Computed values

GGA-PBE gives LiNaC2 (C2/c) ((001) in-plane biaxial strain of +0.75%) an average volume per atom of 15.2 Å³ per atom. LDA gives AlGaAsSb (Pmm2) an average volume per atom of 25.0 Å³ per atom. GGA-PBEsol predicts that Fe2CoNiB4 (Pm) has a DOS within ~0.2 eV of E_F of 0.525 states/eV per atom, a spin polarisation near the Fermi level of -59.74 % and a maximum atom-resolved spin moment of 0.709 μB. r²SCAN predicts that a two-dimensional (2D) nanosheet of W2SSe3 has a directionally averaged hole effective mass (harmonic mean) of 0.445 m_0. MACE-MPA-0 (machine-learned potential) gives AgLi2As (Cmcm) a minimum optical phonon frequency ω_min at the Γ point (imaginary modes negative) of 34.73 cm^-1. GGA-PBEsol gives a two-dimensional (2D) nanosheet of Sn4N4Cl3Br (remark: doubtful) a CBM depth below vacuum of 4.96 eV. GGA-PBEsol predicts that CuRb2SbCl6 (P-3m1) (under an applied pressure of 1.5 GPa) has an average volume per atom of 25.3 Å³ per atom. GGA-PBE gives HgCdSSe (Pmm2) a calculated band gap of 0.00 eV. Experimentally, Ge3N4 (phase not stated) has a formation enthalpy of -68.2 kJ/mol (298 K). PET-OMat-S+D3(BJ) (machine-learned potential) gives Ge3N4 (germanium nitride) (I-43d) a formation energy per atom of -0.17 eV atom⁻¹. LDA predicts that Sb2As2Se3Te3 (Pm) (remark: doubtful: it includes the strain energy of another functional's geometry) has a formation energy per atom of -0.06 eV atom⁻¹. PBE+D3(BJ) gives HfSSe (P3m1) (+1.5% uniaxial deformation along [1-100], cell otherwise fixed) (remark: without LO-TO splitting) a highest phonon wavenumber at q = 0 (without LO–TO splitting) of 299 cm^-1. GGA-PBE predicts that NbVO4 (Pmmm) ((001) in-plane biaxial strain of +1.5%) has an average volume per atom of 11.4 Å³ per atom. r²SCAN predicts that In7Cu2Ag2Au (P2) ((001) in-plane biaxial strain of -1%) has a unit-cell parameter a of 5.313 Å, a cell parameter along the b axis of 9.511 Å, a cell parameter along the c axis of 5.420 Å, a density of 9.125 g/cm^3, an average nearest-neighbor distance of 2.781 Å and a minimum first-shell coordination distance d_min of Au of 2.805 Å. GGA-PBEsol gives GeSi2 (Cm) (+1.6% uniaxial strain parallel to [010]) (remark: doubtful: the gap is so narrow that the bands may be inverted) a directionally averaged hole effective mass (harmonic mean) of 0.236 m_0. LDA predicts that InNaGeS4 (P6_3) (under an applied pressure of 8 GPa) (remark: doubtful) has a m_e* of 0.38 m_0. GGA-PBE gives AlGa2InO6 (R3) ((0001) in-plane biaxial strain of +0.5%) (remark: doubtful) a directionally averaged hole effective mass (harmonic mean) of 1.758 m_0.